Crystal, Symmetry, Case, Functional, Remark, Result
cubic double perovskite barium bismuthate, -, -, DFT-LDA, -, density of states within about 0.2 eV of the Fermi level 0.119 states/eV per atom
alpha-tin, No. 227, -, r²SCAN, -, density of states within about 0.2 eV of the Fermi level 0.041 states/eV per atom
WMo5, No. 123, "uniaxial [001] strain of -2.4%, laterally clamped", GGA-PBEsol, -, "density of states within about 0.2 eV of the Fermi level 0.565 states/eV per atom; energy relative to the unstrained cell 15.13 meV/atom; uniaxial stress, positive in tension -13.22 GPa"
ZnHgSTe, No. 123, -, r²SCAN, -, density of states within about 0.2 eV of the Fermi level 0.303 states/eV per atom; mean Fermi velocity 7.893 10⁵ m/s
PdH, Fm-3m, +1.6% biaxial strain in the (001) plane, GGA-PBEsol, -, "density of states within about 0.2 eV of the Fermi level 0.236 states/eV per atom; mean Fermi velocity 7.674 10⁵ m/s; energy relative to the unstrained cell 1.673 meV/atom; mean in-plane stress, positive in tension 2.026 GPa"
HfWSe8, P422, -, GGA-PBE, -, density of states within about 0.2 eV of the Fermi level 0.294 states/eV per atom
TiN (titanium nitride), -, -, GGA-PBEsol, -, density of states within about 0.2 eV of the Fermi level 0.400 states/eV per atom; mean Fermi velocity 7.373 10⁵ m/s
Ga4N3As, No. 156, -, DFT-LDA, doubtful, density of states within about 0.2 eV of the Fermi level 0.106 states/eV per atom